DFT results

Compound & Symmetry & System & Functional & Remark & Long-time d-shell moment in the paramagnet (maximum over sites) [Bohr magnetons] & Largest instantaneous d-shell magnetic moment [Bohr magnetons] \\
\hline
Ba$_3$SrRu$_2$O$_9$ & #164 & Mn on the Ru site (MnRu), 1 in 6 & PBEsol+DMFT & - & 2.898 & 3.138 \\
rock-salt chromium mononitride & #225 & Au on the Cr site (AuCr), 1 in 16 & PBEsol+DMFT & not the ground state & 2.825 & 3.060 \\
Cr$_2$Ta$_2$C$_3$ & #2 & neutral Cr interstitial (Cr$_\text{i}$), 35-atom cell & PBEsol+DMFT & - & 0.320 & 1.923 \\
La2ZnRhO6 & P21/c & (010) surface, 11.3 Å film & PBEsol+DMFT & - & 0.783 & 1.403 \\
MnAgIn$_2$SeS$_3$ & #8 & - & PBEsol+DMFT & - & 4.126 & 4.193 \\
CoAuIn(11$\bar{2}$0) slab & #156 & 6.7 Å film & PBEsol+DMFT & - & 1.544 & 1.807 \\
IrCo$_6$Ni & #187 & - & PBEsol+DMFT & - & 0.684 & 1.595 \\